DFT results

Q: What does DFT-PBEsol give for orthorhombic WGeO4 (No. 52)?
A: The density is 6.787 g cm⁻³, the average nearest-neighbor distance is 1.873 Å, the lattice parameter a is 5.524 Å, the b-axis lattice constant is 11.41 Å, the c-axis length is 4.974 Å and the ⟨dNN⟩ (Ge site, 4-fold coordination) is 2.101 Å.

Q: What does r2SCAN+D3(BJ) give for monoclinic IrSnTe4 (No. 10)?
A: The density is 8.373 g cm⁻³, the average nearest-neighbor distance is 2.712 Å, the lattice parameter a is 5.509 Å, the b-axis lattice constant is 4.079 Å, the c-axis length is 7.252 Å and the β angle of the conventional unit cell is 91.79 degrees.

Q: What does DFT-r2SCAN give for orthorhombic LiScTe2 (No. 51)?
A: The density is 4.871 g cm⁻³ and the average nearest-neighbor distance is 2.928 Å.

Task: estimate the DFT-HSE06 result for tetragonal SrAg2F8 (No. 97).
Answer: density 4.144 g cm⁻³, average nearest-neighbor distance 1.966 Å, lattice parameter a 5.695 Å, c-axis length 11.25 Å and ⟨dNN⟩ (Sr site, 8-fold coordination) 2.531 Å

Task: estimate the DFT-r2SCAN result for orthorhombic InTaO4 (No. 36).
Answer: density 7.677 g cm⁻³, average nearest-neighbor distance 1.961 Å, lattice parameter a 3.644 Å, b-axis lattice constant 16.30 Å, c-axis length 5.242 Å and ⟨dNN⟩ (In site, 6-fold coordination) 2.258 Å

Task: estimate the DFT-HSE06 result for monoclinic CdZn2HgSe3Te (No. 8) (Cm ordering, 50% unlike pairs).
Answer: density 6.094 g cm⁻³, average nearest-neighbor distance 2.555 Å, lattice parameter a 14.74 Å, b-axis lattice constant 8.542 Å, c-axis length 8.560 Å and β angle of the conventional unit cell 125.2 degrees

Task: estimate the DFT-r2SCAN result for Y3Co4As4 (Immm).
Answer: density 7.246 g cm⁻³, average nearest-neighbor distance 2.468 Å, lattice parameter a 3.864 Å, b-axis lattice constant 3.974 Å, c-axis length 23.94 Å and average distance from the Co site to the atoms in its nearest-neighbour shell 2.326 Å

Measurements on LiNiO2 (layered, R-3m) find a density of 4.8 g/cm³ (theoretical (crystallographic) density).
Q: What does DFT-r2SCAN give for LiNiO2 (I41/amd)?
A: The density is 5.092 g cm⁻³, the average nearest-neighbor distance is 1.901 Å, the lattice parameter a is 3.965 Å, the c-axis length is 8.102 Å and the ⟨dNN⟩ (Ni site, 6-fold coordination) is 1.949 Å.

Task: estimate the DFT-r2SCAN result for tetragonal SnSi7 (No. 115).
Answer: density 3.016 g cm⁻³, average nearest-neighbor distance 2.394 Å, lattice parameter a 3.936 Å, c-axis length 11.21 Å and ⟨dNN⟩ (Sn site, 4-fold coordination) 2.543 Å

Task: estimate the HSE06+D3 result for Zr3PtS2Se6 (P2/m).
Answer: density 5.766 g cm⁻³, average nearest-neighbor distance 2.577 Å, lattice parameter a 6.347 Å, b-axis lattice constant 3.705 Å, c-axis length 12.33 Å and β angle of the conventional unit cell 91.07 degrees

Q: What does DFT-PBEsol give for CoRh6Ni (I4/mmm)?
A: The density is 11.88 g cm⁻³, the average nearest-neighbor distance is 2.624 Å, the lattice parameter a is 7.435 Å, the c-axis length is 7.437 Å and the ⟨dNN⟩ (Ni site, 12-fold coordination) is 2.631 Å.

Task: estimate the DFT-r2SCAN result for InSnBi (P-43m).
Answer: density 7.672 g cm⁻³, average nearest-neighbor distance 3.103 Å, lattice parameter a 7.263 Å and ⟨dNN⟩ (In site, 8-fold coordination) 3.147 Å

Measurements on ZnGa2O4 (Fd-3m) find a density of 6.1544 g/cm³ and a = 8.34 Å (H1_1 (spinel type), diffraction).
Q: What does DFT-PBEsol give for spinel ZnGa2O4 (No. 227)?
A: The density is 6.129 g cm⁻³, the average nearest-neighbor distance is 1.980 Å, the lattice parameter a is 8.352 Å and the ⟨dNN⟩ (Ga site, 6-fold coordination) is 1.997 Å.

Task: estimate the DFT-PBEsol result for Li2BeSiTe4 (Ama2).
Answer: density 4.310 g cm⁻³, average nearest-neighbor distance 2.475 Å, lattice parameter a 8.466 Å, b-axis lattice constant 8.749 Å and c-axis length 11.68 Å

Experimentally, NaTaO3 (Pm-3m) has a = 3.929 Å (cubic perovskite). Experimentally, NaTaO3 (Pnma) has a density of 7.127 g/cm³ (single crystal).
Q: What does DFT-PBEsol give for cubic NaTaO3 (No. 221)?
A: The density is 6.791 g cm⁻³, the average nearest-neighbor distance is 2.138 Å, the lattice parameter a is 3.949 Å and the shortest interatomic distance involving Ta is 1.975 Å.

Q: What does DFT-HSE06 give for monoclinic InAlO2 (No. 8)?
A: The density is 3.871 g cm⁻³, the average nearest-neighbor distance is 1.888 Å, the lattice parameter a is 5.051 Å, the b-axis lattice constant is 13.53 Å, the c-axis length is 5.032 Å and the β angle of the conventional unit cell is 119.8 degrees.